formula	symmetry	system	functional	calculated bandgap [eV]
Li2SnN2	P-3m1, #164	-	PBE+D3(BJ)	2.1
WSeTe	P-3m1, #164	two-dimensional crystal, N = 2 layers	PBE+rVV10L	0.8